Calculated properties

Compound & Symmetry & Case & Method & Remark & Result \\
\hline
Cs$_2$LiAl$_3$F$_{12}$ & #166 & fluorine-site oxygen, 18h site at (0.13, 0.87, 0.18), under the most favorable growth conditions for the defect & r2SCAN with HSE06 band edges & - & formation energy with Fermi level at valence band top (charge 0) 1.74 eV \\
HfO$_2$ & #29 & hafnium-site indium, optimal growth conditions for forming the defect & r2SCAN with HSE06 band edges & further charges may be stable & formation energy with Fermi level at valence band top (charge +1) 1.48 eV; formation energy with Fermi level at valence band top (charge 0) 1.98 eV; formation energy with Fermi level at valence band top (charge -1) 2.81 eV \\
BaZn$_3$Sn$_4$O$_{12}$ & #204 & tin-site chromium, optimal growth conditions for forming the defect & r2SCAN with HSE06 band edges & - & formation energy with Fermi level at valence band top (charge +1) -0.12 eV; formation energy with Fermi level at valence band top (charge 0) 1.30 eV \\
B-Nb$_2$O$_5$ & - & niobium-site titanium, optimal growth conditions for forming the defect & r2SCAN with HSE06 band edges & - & formation energy with Fermi level at valence band top (charge +3) -1.33 eV; formation energy with Fermi level at valence band top (charge +2) -0.41 eV; formation energy with Fermi level at valence band top (charge 0) 2.10 eV; formation energy with Fermi level at valence band top (charge -1) 2.96 eV \\
rutile TiO2 & P42/mnm & interstitial Ar, in the growth that favours it most & r2SCAN with HSE06 band edges & further charges may be stable & formation energy with Fermi level at valence band top (charge +2) 3.08 eV; formation energy with Fermi level at valence band top (charge 0) 6.85 eV \\
Nb$_2$MoO$_8$ & #1 & niobium-site iron, Wyck. 1a, frac. coords. 0.37 0.13 0.26, most defect-favoring growth limit & r2SCAN with HSE06 band edges & - & formation energy with Fermi level at valence band top (charge +1) 2.08 eV; formation energy with Fermi level at valence band top (charge 0) 2.72 eV; formation energy with Fermi level at valence band top (charge -1) 4.05 eV; formation energy with Fermi level at valence band top (charge -2) 6.06 eV \\
AlTaO$_4$ & #109 & tantalum-site tungsten, optimal growth conditions for forming the defect & r2SCAN with HSE06 band edges & - & formation energy with Fermi level at valence band top (charge +1) -2.35 eV; formation energy with Fermi level at valence band top (charge 0) 0.58 eV; formation energy with Fermi level at valence band top (charge -1) 4.50 eV \\
Y$_2$Mo$_3$O$_{12}$ & #113 & oxygen interstitial, optimal growth conditions for forming the defect & r2SCAN with HSE06 band edges & - & formation energy with Fermi level at valence band top (charge +2) 0.24 eV; formation energy with Fermi level at valence band top (charge +1) 1.17 eV \\
BaGe$_2$O$_5$ & #64 & barium-site lanthanum, optimal growth conditions for forming the defect & r2SCAN with HSE06 band edges & - & formation energy with Fermi level at valence band top (charge +1) -2.24 eV; formation energy with Fermi level at valence band top (charge 0) 1.64 eV; formation energy with Fermi level at valence band top (charge -1) 6.31 eV \\
Na$_3$AsS$_3$ & #198 & arsenic interstitial, optimal growth conditions for forming the defect & r2SCAN with HSE06 band edges & further charges may be stable & formation energy with Fermi level at valence band top (charge +3) -0.33 eV \\
Ba2LaSbO6 & R-3 & N on O's site, in the growth that favours it most & r2SCAN with HSE06 band edges & - & formation energy with Fermi level at valence band top (charge +2) -0.30 eV \\
Mg$_3$Nb$_2$O$_8$ & #64 & niobium-site tungsten, optimal growth conditions for forming the defect & r2SCAN with HSE06 band edges & - & formation energy with Fermi level at valence band top (charge +1) -3.34 eV; formation energy with Fermi level at valence band top (charge 0) 1.19 eV; formation energy with Fermi level at valence band top (charge -1) 6.49 eV; formation energy with Fermi level at valence band top (charge -2) 12.43 eV; formation energy with Fermi level at valence band top (charge -3) 18.40 eV \\